Simulation summary

formula	space group	theory	result
inverse spinel diiron nickel tetraoxide	Imma, no. 74	r²SCAN+U	effective density of valence states at 300 K 3e+19 per cm³; distance to the next valence band of its spin 0.00 eV; distance to the valence top of the other spin 0.65 eV
C4H5GdN2O7S	P21/c, no. 14	r²SCAN+rVV10	mean Bader basin volume (Gd) 14.1 Å³; mean Bader basin volume (C) 7.9 Å³; mean Bader basin volume (O) 16.0 Å³; mean Bader basin volume (N) 13.9 Å³; mean Bader basin volume (H) 3.5 Å³; mean Bader basin volume (S) 3.5 Å³
AgAu2GeTe4	I-42m, no. 121	r²SCAN+rVV10	elastic constant (C11) 66.0 GPa; elastic constant (C12) 52.1 GPa; elastic constant (C13) 52.9 GPa; elastic constant (C33) 66.8 GPa; elastic constant (C44) 18.7 GPa; elastic constant (C66) 17.8 GPa
NpO6PuSr2	P21/c, no. 14	DFT (r2SCAN)	nearest neighbours (Np–O) 2.23 Å; nearest neighbours (Pu–O) 2.24 Å; nearest neighbours (Sr–O) 2.50 Å
Ru5TaZr4	P4/mmm, no. 123	DFT (r2SCAN)	states at the Fermi level 0.45 per eV per atom
Co4RhZr	F-43m, no. 216	DFT (r2SCAN)	magnetisation 1.07 T; spin polarisation at Fermi level -39 %
FeO8P2Zn2	P-1, no. 2	r²SCAN+U	electrons per atom (filled shells, Zn 3d) 9.9; band centre from the valence band top (filled shells, Zn 3d) -5.56 eV; electrons per atom (filled shells, Fe 3d) 6.1; band centre from the valence band top (filled shells, Fe 3d) -3.26 eV; electrons per atom (filled shells, P 3p) 1.1; band centre from the valence band top (filled shells, P 3p) -6.79 eV
F4O2Rh	P-1, no. 2	hybrid DFT (HSE06)	sizes of the largest moments within atomic spheres (O) 0.54 μB; sizes of the largest moments within atomic spheres (Rh) 0.49 μB; sizes of the largest moments within atomic spheres (F) 0.15 μB